Ba3SrSi8 (R32) by r²SCAN => formation energy -0.43 eV/atom
zinc platinum gallium silicide (Zn4Pt2GaSi) (P-6m2, no. 187) by r²SCAN+rVV10+SOC => formation energy -0.40 eV/atom
ordered Y3GeTe0.5Se1.5 (C2, no. 5) by LDA (remark: doubtful: it includes the strain energy of another functional's geometry) => formation energy -1.59 eV/atom
ordered Hg0.5Zn0.5Te (Pmc2_1, no. 26) by PET-OMat-S (machine-learned potential) => formation energy -0.31 eV/atom
2H-YCuO2 by r²SCAN => formation energy -2.64 eV/atom
ordered AgHgPSe3.5S0.5 (P1, no. 1) by r²SCAN+SOC (remark: doubtful: it includes the strain energy of another functional's geometry) => formation energy -0.21 eV/atom
nickel cobalt silicide (NiCoSi2) (P2_1, no. 4) by MACE-MPA-0 (machine-learned potential) => formation energy -0.54 eV/atom
Ta2WMoC4 (Pmm2) by TM => formation energy -0.25 eV/atom
Li3ClIBr (Cc, no. 9) by r²SCAN => formation energy -1.79 eV/atom
BeCa3O4 (I-42m) by GGA-PBEsol => formation energy -2.69 eV/atom
Mo3SSe2Te3 (P3m1, no. 156) by mBEEF (remark: doubtful: it includes the strain energy of another functional's geometry) => formation energy -0.22 eV/atom
RbKHgTe (F-43m) by r²SCAN+D3(BJ) => formation energy -0.92 eV/atom
Mg-Cu-Ga compound Mg6CuGa (I4/mmm, no. 139) by vdW-DF-cx (remark: doubtful: it includes the strain energy of another functional's geometry) => formation energy -0.03 eV/atom
Ir-Cu-Mg compound IrCuMg4 (P4/mmm, no. 123) by HSE => formation energy -0.06 eV/atom
Ti-Co-Ag-Cu compound TiCoAgCu (P4mm, no. 99) by LDA (remark: doubtful: it includes the strain energy of another functional's geometry) => formation energy -0.04 eV/atom
ordered In0.6Ga0.4As0.4Sb0.6 (R3m, no. 160) by r²SCAN+SOC (remark: doubtful: it includes the strain energy of another functional's geometry) => formation energy -0.28 eV/atom
InAl2SbAs2 (P3m1) by HSE (remark: doubtful: it includes the strain energy of another functional's geometry) => formation energy -0.40 eV/atom
Zr-Ru-Ga compound ZrRu4Ga3 (P4/mmm, no. 123) by MACE-MPA-0 (machine-learned potential) => formation energy -0.44 eV/atom
La-Y-In compound LaY2In3 (P4/mmm, no. 123) by GGA-PBEsol => formation energy -0.56 eV/atom
ordered Na0.5Li0.5SnBr3 (R3, no. 146) by r²SCAN => formation energy -1.30 eV/atom
strontium hafnium fluoride (SrHfF6) (Fm-3m, no. 225), initial space group: Fm-3m by LDA (remark: doubtful: it includes the strain energy of another functional's geometry) => formation energy -4.06 eV/atom
LiBiOSe (P4/nmm, no. 129) by rVV10 => formation energy -1.16 eV/atom
Cu-Au compound Cu5Au (C2/m, no. 12) by r²SCAN => formation energy -0.01 eV/atom
lithium thorium tin selenide (Li2ThSnSe4) (P2/m, no. 10) by r²SCAN => formation energy -1.37 eV/atom